Task: estimate the LAK with a full core hole on r2SCAN geometries result for an O atom (neighbours Ga at 1.86 Å (which has 4 O), Zn at 1.91 Å (4 O), Zn at 2.10 Å (5 O), Ga at 2.29 Å (5 O); 2.37 Å from the defect) at an O vacancy (charge +2; the missing O was bonded to 2 In, 1 Ga and 1 Zn; nearest metals Ga at 2.2 Å, Zn at 2.4 Å, In at 2.4 Å, In at 3.0 Å and Zn at 3.4 Å) in amorphous InGaZnO4 (a-InGaZnO4) (1 eV smearing, energy calibration from the experimental ZnO peak position) (remark: not checked against measurements; a learned potential made the glass).
Answer: σ_peak (O K-edge absorption, 1st of 3 peaks) 1.13 Mb, σ_peak (O K-edge, 2nd of 3 peaks) 0.61 Mb and O K-edge NEXAFS cross section at the 3rd of 3 maxima 0.64 Mb